Calculated properties

- C3H5N2O4PZn (P21/c): r2SCAN+rVV10 shifted to the HSE06 gap RI at 589 nm (along b) 1.59, index of refraction at 589 nm along a principal axis tilted 3° from a 1.66, refractive index at 589 nm nearly normal to the ab plane 1.70
- ZnTiF₆ (R-3): r2SCAN shifted to the HSE06 gap ordinary-ray index of refraction at a wavelength of 589 nm 1.58, real part of the refractive index for E ∥ c at 589 nm 1.59
- PdNb₂O₆ (C2/c): r2SCAN shifted to the HSE06 gap RI at 589 nm (along b) 2.32, 589 nm refractive index for polarization 18° off the c-axis 2.37, index of refraction at 589 nm along a principal axis tilted 28° from a 2.69
- RbLiNpBr₆ (P-31c): r2SCAN+rVV10 shifted to the HSE06 gap ordinary-ray index of refraction at a wavelength of 589 nm 1.81, real part of the refractive index for E ∥ c at 589 nm 1.79
- TeS₂ (R-3m): r2SCAN+rVV10 shifted to the HSE06 gap ordinary-ray index of refraction at a wavelength of 589 nm 5.42, real part of the refractive index for E ∥ c at 589 nm 4.03
- Ag₄Cl₃F (Pmmn): r2SCAN shifted to the HSE06 gap refractive index n_a at 589 nm 2.08, RI at 589 nm (along b) 2.04, real part of the refractive index for E ∥ c at 589 nm 2.08
- HgGeWO₆ (P312): r2SCAN shifted to the HSE06 gap ordinary-ray index of refraction at a wavelength of 589 nm 2.36, real part of the refractive index for E ∥ c at 589 nm 2.30
- Li₅Fe₅Si₇O₂₄ (P1): r2SCAN+U shifted to the HSE06 gap index of refraction at 589 nm along a principal axis tilted 40° from a 1.63, RI at 589 nm (vibration direction 38° from b) 1.64, refractive index at 589 nm nearly normal to the ab plane 1.69
- Tl₃Er₂YSe₆ (C2/m): r2SCAN+rVV10 shifted to the HSE06 gap refractive index n_a at 589 nm 2.93, RI at 589 nm (along b) 2.93, RI (λ = 589 nm, ⊥ ab plane) 3.07
- CsGaH4 (Pnma): r2SCAN shifted to the HSE06 gap refractive index n_a at 589 nm 1.66, RI at 589 nm (along b) 1.65, real part of the refractive index for E ∥ c at 589 nm 1.65
- ordered Na₁.₅Li₀.₅HfSe₃ (C2/m): r2SCAN shifted to the HSE06 gap RI (λ = 589 nm, ⊥ ab plane) 2.61, RI at 589 nm (along b) 2.91, refractive index n_a at 589 nm 2.93
- C13H14O7 (C2/c): r2SCAN+rVV10 shifted to the HSE06 gap index of refraction at 589 nm along a principal axis tilted 32° from a 1.53, RI at 589 nm (along b) 2.00, 589 nm refractive index for polarization 40° off the c-axis 2.28
- Li₂EuGeS₄ (I-42m): r2SCAN shifted to the HSE06 gap ordinary-ray index of refraction at a wavelength of 589 nm 2.33, real part of the refractive index for E ∥ c at 589 nm 2.29
- C₂₂H₂₆CdN₄O₆ (C2): r2SCAN+rVV10 shifted to the HSE06 gap index of refraction at 589 nm along a principal axis tilted 4° from a 1.65, RI at 589 nm (along b) 1.73, refractive index at 589 nm nearly normal to the ab plane 1.76
- BaGaUO₅ (C2/c): r2SCAN+U shifted to the HSE06 gap index of refraction at 589 nm along a principal axis tilted 27° from a 1.91, RI at 589 nm (along b) 1.95, 589 nm refractive index for polarization 51° off the c-axis 1.95
- Na₆Fe₂(CO₃)₄(SO₄) (Fddd): r2SCAN+U shifted to the HSE06 gap refractive index n_a at 589 nm 1.62, RI at 589 nm (along b) 1.61, real part of the refractive index for E ∥ c at 589 nm 1.62; vs experiment: Na6Fe2(CO3)4(SO4) (Fd-3): refractive index 1.55 (at 589 nm, only one index listed)
- Ce₅C₂Br₉ (Pnma): r2SCAN+U shifted to the HSE06 gap refractive index n_a at 589 nm 2.30, RI at 589 nm (along b) 2.21, real part of the refractive index for E ∥ c at 589 nm 2.37
- Fr3NdSb2O6 (P-3m1): r2SCAN shifted to the HSE06 gap ordinary-ray index of refraction at a wavelength of 589 nm 2.00, real part of the refractive index for E ∥ c at 589 nm 1.91
- Ba₂ZnTeS₅ (Cmc2₁): r2SCAN+rVV10 shifted to the HSE06 gap refractive index n_a at 589 nm 3.57, RI at 589 nm (along b) 3.02, real part of the refractive index for E ∥ c at 589 nm 3.08
- Tl2Cd3Cl8 (C2/m): r2SCAN+rVV10 shifted to the HSE06 gap RI at 589 nm (along b) 1.89, 589 nm refractive index for polarization 7° off the c-axis 1.90, RI at 589 nm (almost normal to the bc plane) 1.93
- TiP2O6F2 (P-3): r2SCAN+rVV10 shifted to the HSE06 gap ordinary-ray index of refraction at a wavelength of 589 nm 1.78, real part of the refractive index for E ∥ c at 589 nm 1.68
- SrBiBS4 (C2/m): r2SCAN+rVV10 shifted to the HSE06 gap index of refraction at 589 nm along a principal axis tilted 38° from a 2.54, 589 nm refractive index for polarization 26° off the c-axis 2.81, RI at 589 nm (along b) 3.14
- Tl₂GeSe₃ (P-1): r2SCAN+rVV10 shifted to the HSE06 gap index of refraction at 589 nm along a principal axis tilted 37° from a 3.30, RI at 589 nm (vibration direction 56° from b) 3.53, 589 nm refractive index for polarization 37° off the c-axis 3.78
- KEuCr₂O₈ (C2/m): r2SCAN shifted to the HSE06 gap index of refraction at 589 nm along a principal axis tilted 16° from a 1.87, RI at 589 nm (along b) 1.89, 589 nm refractive index for polarization 14° off the c-axis 1.90